Simulation summary

## KLiO (P4/nmm)
r2SCAN meta-GGA results
calculated E_g^dir: 4.02 eV

## zinc-blende GaP (F-43m)
HSE06 hybrid DFT results
calculated E_g^dir: 2.66 eV
lab value: smallest direct gap 2.76 eV (E0 transition)

## Ca2Sb2O7 (Imma)
r2SCAN meta-GGA results
calculated E_g^dir: 3.04 eV

## hexagonal barium dihydride
HSE06 hybrid DFT results
calculated E_g^dir: 3.73 eV

## sodium chlorostannate (R3)
r²SCAN+rVV10 results
calculated E_g^dir: 3.63 eV

## BaAlSnH (P3m1)
HSE06 hybrid DFT results
calculated E_g^dir: 1.58 eV

## Pb2(BF4)ClF2 (Cm)
HSE06+D3 results
calculated E_g^dir: 5.00 eV
ρ_calc: 5.79 g/cm^3
decomposition energy ΔE_d (compound minus competing phases): 42 meV per atom

## PdSnF8 (C2)
HSE06 hybrid DFT results
calculated E_g^dir: 3.16 eV

## strontium zirconium oxide (Pnma)
HSE06 hybrid DFT results
calculated E_g^dir: 4.90 eV

## sodium hexachloroplumbate(IV) (R-3)
HSE06 hybrid DFT results
calculated E_g^dir: 2.91 eV

## CsSbSe2 (P21/c)
HSE06 hybrid DFT results
calculated E_g^dir: 2.19 eV

## wurtzite beryllium telluride (P63mc)
HSE06 hybrid DFT results
calculated E_g^dir: 3.53 eV
calculated band gap including spin-orbit coupling: 2.59 eV
lab value: BeTe (F-43m): smallest direct gap 4.2 eV, band gap 2.8 eV